1. Al2Mg5Sn in I4/mcm, #140: r²SCAN electrons per atom (filled shells, Al 3p) 3.2, band centre from the Fermi level (filled shells, Al 3p) -2.73 eV, electrons per atom (filled shells, Sn 5s) 1.8, band centre from the Fermi level (filled shells, Sn 5s) -7.68 eV, electrons per atom (filled shells, Sn 5p) 4.1, band centre from the Fermi level (filled shells, Sn 5p) -2.72 eV
2. CsPbTl in Cm, #8: r²SCAN electrons per atom (filled shells, Pb 6s) 1.7, band centre from the Fermi level (filled shells, Pb 6s) -8.15 eV, electrons per atom (filled shells, Pb 6p) 2.6, band centre from the Fermi level (filled shells, Pb 6p) -1.85 eV